Calculated properties

Calculations on orthorhombic PtCu₄Au (Immm, orthorhombic) with r2SCAN yield a mean Bader charge (Pt) of -0.59 e, a mean Bader charge (Cu) of 0.25 e and a mean Bader charge (Au) of -0.40 e.
Calculations on monoclinic Y₂HfO₅ (C2/c, monoclinic) with r2SCAN yield a mean Bader charge (Y) of 2.22 e, a mean Bader charge (Hf) of 2.71 e and a mean Bader charge (O) of -1.43 e.
With r2SCAN, we obtain for K3NaP2O7 (C2221) a mean Bader charge (K) of 0.87 e, a mean Bader charge (Na) of 0.88 e, a mean Bader charge (P) of 3.84 e and a mean Bader charge (O) of -1.60 e.
Calculations on orthorhombic CeRu₂Al₁₀ (Cmcm, orthorhombic) with r2SCAN yield a mean Bader charge (Ce) of 1.28 e, a mean Bader charge (Ru) of -5.06 e and a mean Bader charge (Al) of 0.88 e.
With r2SCAN, we obtain for Pd3Au2Zn2 (R-3m) a mean Bader charge (Pd) of -0.24 e, a mean Bader charge (Au) of -0.21 e and a mean Bader charge (Zn) of 0.57 e.
Calculations on monoclinic IrGeAs (P2₁/c, monoclinic) with r2SCAN yield a mean Bader charge (Ir) of -0.49 e, a mean Bader charge (Ge) of 0.52 e and a mean Bader charge (As) of -0.02 e.
With r²SCAN+U, we obtain for triclinic Ba₂Cu₂CrF₁₂ (P1̄, triclinic) a mean Bader charge (Ba) of 1.78 e, a mean Bader charge (Cu) of 1.44 e, a mean Bader charge (Cr) of 2.31 e and a mean Bader charge (F) of -0.73 e.
Calculations on ScCo2RuB (P4/mmm) with r2SCAN yield a mean Bader charge (Sc) of 1.60 e, a mean Bader charge (Co) of -0.20 e, a mean Bader charge (Ru) of -0.70 e and a mean Bader charge (B) of -0.50 e.